When YAlTaNbO8 [P2] (+1% uniaxial deformation along [010]) is calculated with PBE, the maximum distance from Y to its first-shell neighbors is 2.319 Å and the mean strain normal to the load axis is -0.277 %.

When YScTa2O8 [P2] (-1.5% uniaxial strain along [100]) is calculated with LDA, the maximum distance from Y to its first-shell neighbors is 2.303 Å and the mean strain normal to the load axis is 1.235 %.

When Y6ScInN8 [C2/m] (+3% uniaxial deformation along [100]) is calculated with r2SCAN, the maximum distance from Y to its first-shell neighbors is 2.474 Å and the mean strain normal to the load axis is -0.537 %.

We ran PBEsol on RbYOTe [Pmm2] and found that its maximum distance from Y to its first-shell neighbors is 2.139 Å.

When YInGa2N4 [Pmmm] (pressurized to 15 GPa) is calculated with PBEsol, the maximum distance from Y to its first-shell neighbors is 2.244 Å and the (V − V0)/V0 is -6.847 %.

We ran PBE on Ba2YCu5S6 [C2/m] (+0.75% biaxial strain in the (100) plane) and found that its maximum distance from Y to its first-shell neighbors is 2.779 Å and its out-of-plane strain ε⊥ for the (100) orientation is -0.682 %.

When YSc7N8 [P2/m] (-3% biaxial strain in the (001) plane) is calculated with PBEsol, the maximum distance from Y to its first-shell neighbors is 2.299 Å and the out-of-plane strain ε⊥ for the (001) orientation is 1.411 %.

We ran PBEsol on YSc2InN4 [Pmm2] (-1% biaxial strain in the (001) plane) and found that its maximum distance from Y to its first-shell neighbors is 2.381 Å and its out-of-plane strain ε⊥ for the (001) orientation is 0.589 %.

When Y2GaSn2As [Amm2] (-2.4% uniaxial deformation along [100]) is calculated with PBE, the maximum distance from Y to its first-shell neighbors is 3.462 Å and the mean strain normal to the load axis is 0.661 %.

When YNbO4 [P2_1/c] (biaxially strained by +1.2% in the (001) plane) is calculated with r2SCAN, the maximum distance from Y to its first-shell neighbors is 2.357 Å and the out-of-plane strain ε⊥ for the (001) orientation is -0.953 %.

When YHf2Ta [Pmm2] (biaxially strained by -1.6% in the (001) plane) is calculated with PBE, the maximum distance from Y to its first-shell neighbors is 3.331 Å and the out-of-plane strain ε⊥ for the (001) orientation is 1.500 %.

When Y2Sc3N5 [C2/m] (-1.5% uniaxial deformation along [100]) is calculated with PBEsol, the maximum distance from Y to its first-shell neighbors is 2.429 Å and the mean strain normal to the load axis is 0.308 %.

When YScTa2Ga4As4 [C222] (+2% uniaxial deformation along [100]) is calculated with PBEsol, the maximum distance from Y to its first-shell neighbors is 3.437 Å and the mean strain normal to the load axis is -0.299 %.

When Y2NBr3 [Ibam] (pressurized to 4.5 GPa) is calculated with r2SCAN, the maximum distance from Y to its first-shell neighbors is 2.228 Å and the (V − V0)/V0 is -6.864 %.

When YTaO4 [P2_1] (biaxially strained by +2.4% in the (001) plane) is calculated with PBEsol, the maximum distance from Y to its first-shell neighbors is 2.440 Å and the out-of-plane strain ε⊥ for the (001) orientation is -2.089 %.

When LuYIn4Ga2 [Pmm2] (biaxially strained by +2% in the (001) plane) is calculated with PBEsol, the maximum distance from Y to its first-shell neighbors is 3.193 Å and the out-of-plane strain ε⊥ for the (001) orientation is -1.545 %.

When thortveitite-type Y2Si2O7 (biaxially strained by +0.8% in the (100) plane) is calculated with PBE, the maximum distance from Y to its first-shell neighbors is 2.336 Å and the out-of-plane strain ε⊥ for the (100) orientation is -0.662 %.

We ran r2SCAN on YBa2Cu3O7 [Pmmm] and found that its maximum distance from Y to its first-shell neighbors is 2.401 Å.

We ran PBEsol on BaY2MnO5 [Immm] (+1.6% uniaxial strain along [100]) and found that its maximum distance from Y to its first-shell neighbors is 2.436 Å.

We ran PBEsol on NaY2CuS4 [Cmcm] (+0.75% uniaxial deformation along [001]) and found that its maximum distance from Y to its first-shell neighbors is 2.753 Å and its mean strain normal to the load axis is -0.218 %.

We ran PBE on YRe2SiC [Cmcm] (pressurized to 4 GPa) and found that its maximum distance from Y to its first-shell neighbors is 2.705 Å and its (V − V0)/V0 is -1.834 %.

We ran PBEsol on YSc2In3N6 [C2/m] (-0.8% uniaxial deformation along [010]) and found that its maximum distance from Y to its first-shell neighbors is 2.412 Å and its mean strain normal to the load axis is 0.218 %.

When YGa2AlN4 [Pm] (biaxially strained by -0.8% in the (001) plane) is calculated with PBEsol, the maximum distance from Y to its first-shell neighbors is 2.283 Å and the out-of-plane strain ε⊥ for the (001) orientation is 0.705 %.

We ran PBE on Y2GeSiO7 [Pm] (biaxially strained by +1% in the (001) plane) and found that its maximum distance from Y to its first-shell neighbors is 2.538 Å and its out-of-plane strain ε⊥ for the (001) orientation is -0.692 %.